Computed values

hydroxylated monoclinic HfO2(-111), with 2.3 terminal OH and 2.3 bridging OH per nm², surface Hf atom (bonded to 6 O, and to Cl of the adsorbate; 1.6 Å below the adsorbate-free surface's top heavy atom; one of 2 alike) beside intact adsorbed AlMeCl2, coverage 0.76 per nm² by r²SCAN on r²SCAN+rVV10 geometries (remark: a bond of the surface opens) → Bader effective charge of hafnium in the ground state 2.64 e, final-state Bader charge of Hf, including the core-hole charge 2.77 e, spread of initial-state Hf 4f7/2 binding-energy shifts over like sites (maximum minus minimum) 0.22 eV
beta-Ga$_2$O$_3$, C-for-O substitution neighboring a S-for-O substitution, in its lowest form at each charge by DD-r²SCAN (remark: not checked against measurements) → lowest principal value of the force dipole tensor at defect charge q = 0 (positive when it dilates the crystal) 9.0 eV, intermediate eigenvalue of the elastic dipole tensor in charge state 0 (positive for lattice expansion) 21.3 eV, elastic dipole tensor, max. principal value (q = 0, > 0 for expansion) 25.6 eV
bixbyite In2O3 (space group Ia-3), Ga on In's site next to Mg on In's site, charge 0, spin 1/2, on the In site with 6 O at a mean 2.18 Å and the In site with 6 O at a mean 2.19 Å, about C1 symmetry, nucleus: In with 6 O at 2.11 to 2.33 Å, 2.33 Å from the atom with the most spin by HSE06 (remark: a lower, rearranged state exists) → C$_Q$(¹¹⁵In) 195 MHz, asymmetry parameter η 0.63, Voronoi spin population of the atom -0.005 electrons, atomic s spin population ρ$_s$ (PAW sphere) -0.002 electrons, l = 1 component of the spin population in the atom's PAW sphere -0.004 electrons, N$_d$↑ − N$_d$↓ in the atom's PAW sphere -0.001 electrons
the reaction HCOOH* → HCO* + OH* on Ru(0001) precovered with 1.3 dmbd per nm², 1.59 nm² cell, dmbd: 2,3-dimethylbutadiene by harmonic transition-state theory on r²SCAN+rVV10//rev-vdW-DF2 (remark: the same calculation in rev-vdW-DF2 missed its lab check on clean surfaces' barriers; any barrier to entering the layer is left out) → common logarithm of the reaction probability per surface collision from the gas phase at 300 °C, layer blocking not included 0.0
vacancy-compensated Gd-doped Pca2₁ HfO$_2$, Gd on 6.25% of cation sites and vacancies on 1.56% of O sites, clamped to the polar phase's (001) plane at +1% biaxial strain, in its own lowest orientation, one quasi-random Hf30Gd2O63 cell by r²SCAN (remark: not checked against measurements) → minimum pseudocubic lattice parameter 5.030 angstrom, intermediate pseudocubic lattice parameter 5.100 angstrom, longest cell edge in the pseudocubic setting 5.320 angstrom
amorphous phase of In-Ga-Zn-O with 1:3:6 cation stoichiometry, Zn atom (bonded to 4 O; 2.64 Å from the defect) at interstitial H (charge -1; as a hydroxyl; nearest metals Zn at 2.4 Å, Ga at 2.4 Å, Zn at 2.5 Å, Zn at 2.6 Å and Ga at 2.6 Å) by LAK on r²SCAN geometries (remark: such values missed their lab check; a learned potential made the glass; metals trap two of the electrons, and in HSE06 such forms are almost never as stable as charge +1; includes a lasting rearrangement of the glass; the sign means little, as η is near 1) → ⁶⁷Zn quadrupolar coupling constant C_Q -23.5 MHz
WC (space group P-6m2, hexagonal), Ca-for-W substitution by PBEsol on r²SCAN geometries (remark: not checked against measurements; may not be converged with the cell's size) → heat of solution of calcium (references: bulk Ca and bulk W) 5.81 eV
GaN, Pb-for-Ga substitution, charge -1 by PBEsol → d(Pb–N) for the 3 closest N atoms 2.27 angstrom, Pb–N stretching force constant for the 3 nearest N neighbors 7.6 eV/Å², separation between lead and its 4th closest neighboring nitrogen atom 2.56 angstrom, spring constant along the line from lead to the 4th closest nitrogen atom 2.4 eV/Å²
clean Ag(111), ordered monolayer of the thiol C11H22S (R-SH → RS* + ½ H2, R = undec-10-enyl) by BEEF-vdW on rev-vdW-DF2 geometries (remark: this kind of calculation missed its lab check; without the metal adatoms that real thiolates bind) → SAM packing density with the lowest energy per adsorbate (3.97 vs 4.63 vs 5.56) 3.97 molecules/nm²
BN (space group F-43m, cubic), Mg-for-B substitution neighboring a missing B atom, charge -1, spin 1/2, about C1 symmetry, nucleus: N with 4 B at 1.56 to 1.58 Å, 2.43 Å from the atom with the most spin by PBEsol on HSE06 geometries (remark: the ground state is unsure) → isotropic part of the nitrogen-14 hyperfine tensor 5.56 MHz, dipolar hyperfine coupling T of ¹⁴N (A∥ = A$_{iso}$ + 2T) 2.42 MHz, C$_Q$(¹⁴N) 0.12 MHz, Voronoi spin population of the atom 0.038 electrons
bare Al(111), reaction OMe* + H* → MeOH (ligand's removal by adsorbed hydrogen; following MeOH → OMe* + H*), 1.10 nm² cell by transition-state theory on rev-vdW-DF2//r²SCAN+rVV10 (remark: not checked against measurements) → log₁₀ of the first-order rate constant for barrier crossing at 100 °C, in s⁻¹ -0.5, log₁₀ of the first-order rate constant for barrier crossing at 200 °C, in s⁻¹ 2.5, log₁₀ of the first-order rate constant for barrier crossing at 300 °C, in s⁻¹ 4.4, log₁₀ of the first-order rate constant for barrier crossing at 400 °C, in s⁻¹ 5.8
non-crystalline In-Ga oxide of metal composition In:Ga = 1:2, O atom (bonded to 2 In and 2 Ga; 3.25 Å from the defect) at interstitial H (charge -1; as a hydroxyl; nearest metals In at 2.5 Å, In at 2.5 Å, In at 2.5 Å, Ga at 2.9 Å and Ga at 3.1 Å) by r²SCAN (remark: not checked against measurements; a learned potential made the glass; metals trap two of the electrons, and in HSE06 such forms are almost never as stable as charge +1; includes a lasting rearrangement of the glass; without the cell's charged background, about 0.2 eV higher per unit of positive charge; with the core hole its sign may differ) → ΔE$_B$(O 1s, initial state) with respect to the pristine-film O average 0.72 eV, initial-state chemical shift of the O 1s XPS binding energy from the same atom's defect-free value 0.25 eV